First-principles data

According to RPA@r2SCAN, BiP (R3m) (at 0.5 GPa) (remark: doubtful: it includes the strain energy of another functional's geometry) has a H − H(C2/m) of -17.43 meV atom⁻¹.